We ran r2SCAN on r2SCAN+rVV10 geometries on an N atom (in C4H13HfN2O; bonded to 2 C and Hf) of the adsorbed product of the step O-Hf(NMe2)3* + H2O → O-Hf(NMe2)2(OH)* + HNMe2 (earlier: Hf(NMe2)4 binds at O-H and loses NMe2 as HNMe2) on amorphous HfO2 with 6.7 OH groups/nm² (surface coverage 0.84 nm⁻²) (remark: one small patch, and a learned potential made the glass; the product may have lower forms) and found that its ground-state QTAIM charge of N is -1.31 e, its q_Bader(N) with the core hole (hole charge included) is -1.20 e and its adsorbate Bader electron gain in the core-hole state (overstates charge transfer) is 0.19.
We ran r2SCAN on r2SCAN+rVV10 geometries on an N atom (bonded to 2 C, and to In of the surface) of intact adsorbed pyridine on bare InP(110) (coverage 0.68 per nm²) and found that its ground-state QTAIM charge of N is -1.37 e.